Simulation summary

Within r2SCAN+rVV10 with HSE06 band edges, a film of BAs(110) [F4̄3m] on AlInAs₂(112) [P4̄m2] [zincblende (110)] is found to have a band offset VBM(film) − VBM(substrate) of 0.583 eV and a band offset CBM(film) − CBM(substrate) of 0.939 eV.
the TaOI₂ homobilayer was studied in r2SCAN+rVV10, where its work of separation equals 0.251 J/m^2, its tangential stiffness equals 16.9 GPa/nm and its interlayer gap d_gap (nucleus to nucleus) equals 2.86 angstrom.
Within r2SCAN+rVV10, TaSb₂(101̄) [C2/m] on a LaCd(111) [Pm3̄m] substrate is found to have a work of separation of 2.24 J/m^2, a d_min (film–substrate) of 2.97 angstrom and a contact potential difference of 2.36 eV.
Within r2SCAN+rVV10, Pnma Ni2Si(100) on I-42d SiO2(110) is found to have a d_min (film–substrate) of 1.68 angstrom.
Within r2SCAN+rVV10 with HSE06 band edges, PrH₂(110) [Fm3̄m]/CaBr₂(010) [Pnnm], coincidence cell 2 (remark: this method failed a lab check: a barrier's change between two metals on one substrate; 4f levels left out) is found to have an electron barrier height of 0.990 eV and a hole barrier height of 4.90 eV.
Within r2SCAN+rVV10, YFeO₃(100) [Pnma] on a CeO₂(110) [Fm3̄m] substrate is found to have a work of separation of 1.52 J/m^2, a d_min (film–substrate) of 2.17 angstrom and an interface dipole of 0.535 eV.
β-Ga₂O₃ was studied in HSE06 hybrid DFT, where its calculated band gap equals 4.18 eV. In experiments on it, the band gap is 4.7 eV (β).
Within r2SCAN+rVV10, C(0001) [P6₃/mmc] on an Al₂O₃(0001) [R3̄c] substrate (remark: this method failed a lab check: work of separation) is found to have a work of separation of 0.504 J/m^2.
Within r2SCAN meta-GGA, the (110) surface of Zn4Se3S (P-43m) is found to have an E_surf of 0.45 J/m^2.
cubic Ni-Ir compound Ni₇Ir (No. 225) was studied in r2SCAN meta-GGA, where its volume equals 11.2 Å^3/atom.
P63/mmc AlTi4N3(0001) on Imma SiB3(110) was studied in r2SCAN+rVV10 with HSE06 band edges (remark: this method failed a lab check: a barrier's change between two metals on one substrate), where its electron barrier height equals 0.859 eV and its hole barrier height equals 1.33 eV.
Within r2SCAN+rVV10, Si(110) [Fd3̄m] on a B₆P(011̄2) [R3̄m] substrate is found to have a work of separation of 3.36 J/m^2, a d_min (film–substrate) of 1.99 angstrom and an interface dipole of 0.464 eV.